Calculated properties

Compound  Symmetry  System  Functional  Remark  Result
Ag2AlTe3  Cc  Sb substituting for Te (site 3 of 3), 1 in 18  PET-MAD-S 1.6 (machine-learned potential)  doubtful: the cells may differ in a second way, such as a distortion that only some of them made, so their differences needn't come from the stated change  substitutional energy 1.16 eV
ordered CdTe0.25Se0.75  P-43m, No. 215  -  BLYP  -  orientationally averaged effective hole mass (harmonic average) 0.098 m0; maximum phonon frequency at Γ (simulation cell) 161.9 cm-1; energy relative to the composition-weighted average of CdSe and CdTe in their F-43m forms 11.66 meV/atom
lithium manganese fluoride (LiMnF4)  P2_1/c, No. 14  (010) surface plane, slab thickness = 4.6 Å  r²SCAN  -  largest local magnetic moment (spin contribution) 3.358 Bohr magnetons
tantalum tungsten selenide (Ta3WSe8)  Cm, No. 8  -  r²SCAN+D3(BJ)  -  calculated band-gap energy 0.00 eV
(001) InRbPo surface  Cmcm, No. 63  slab thickness = 8.3 Å  LDA  -  E_vac − E_CBM 2.92 eV
Fe-Ir-Al compound Fe3IrAl4  P4/mmm, No. 123  -  BEEF-vdW  -  density of electronic states g(E) within roughly 0.4 eV on either side of the Fermi level 0.878 states/eV per atom; spin polarization P close to the Fermi level -51.68 %; largest local magnetic moment (spin contribution) 0.808 Bohr magnetons
Sr2Au3Ga4Bi  P-4m2  neutral Ga vacancy (site 2 of 3), 30-atom cell, from the pure elements  HSE06  doubtful: it includes the strain energy of another functional's geometry  defect formation enthalpy ΔH_f 1.27 eV
ordered Cs1.5Rb1.5Bi  -  film with its surfaces parallel to the (11-20) planes, thickness ≈ 10 Å  optB88-vdW  -  density of electronic states g(E) within roughly 0.2 eV on either side of the Fermi level 0.831 states/eV per atom
ordered Hf0.75Zr0.25N  P-6m2, No. 187  neutral vacancy on the zirconium sublattice, 32-site supercell, all Δμ = 0 relative to the elemental phases  BEEF-vdW  doubtful: it includes the strain energy of another functional's geometry  defect formation enthalpy ΔH_f 3.58 eV
CrB-type niobium monoboride  Cmcm, No. 63  -  r²SCAN  -  formation energy -0.85 eV/atom
Zr-Pt-Al-Bi compound Zr2Pt2AlBi  I-42d, No. 122  -  r²SCAN+SOC  doubtful: it includes the strain energy of another functional's geometry  formation energy -1.01 eV/atom
cobalt palladium arsenide (CoPdAs6)  C2/m, No. 12  -  HISS  doubtful  density of electronic states g(E) within roughly 0.4 eV on either side of the Fermi level 0.285 states/eV per atom
lead cadmium selenide (PbCd3Se4)  Cm, No. 8  -  HSE06  -  bulk modulus B_0 27 GPa
lanthanum yttrium antimonide (La3YSb4)  Cmmm, No. 65  lutetium substitutional on yttrium, 1 out of 4  r²SCAN+SOC  -  density of electronic states g(E) within roughly 0.4 eV on either side of the Fermi level 0.125 states/eV per atom
indium aluminum oxide (InAlO3)  R3, No. 146  silicon substitutional on aluminum (site 2 of 2), 1 out of 8  PBEsol  -  calculated maximum bandgap in the neighbourhood of the Fermi energy 2.441 eV; calculated energy separation between the highest filled and lowest empty states 0.000 eV
Cu2K4AsSb  Amm2, No. 38  neutral interstitial potassium, 32-site supercell, all Δμ = 0 relative to the elemental phases  r²SCAN  -  defect formation enthalpy ΔH_f 1.89 eV